Simulation summary

With r2SCAN, we obtain for Ni2SnSb in P-6m2, #187 a wavelength (dip in reflectance) of 460 nm and a reflectance (dip in reflectance) of 43 %.